r2SCAN+rVV10 run on acetylacetone (enol) adsorbed on hydroxylated hexagonal La2O3(0001), with 10.0 OH per nm², associative (non-dissociative) adsorption at 0.83 nm⁻² (remark: one of several forms of this termination; the surface is metastable, as it has a lower form; at best metastable, as a reacted form is lower in r2SCAN+rVV10; a bond of the surface opens) finished: shortest C-La bond length between adsorbate and surface = 3.02 Å, shortest O-La bond length between adsorbate and surface = 2.67 Å, shortest C-O bond length between adsorbate and surface = 1.40 Å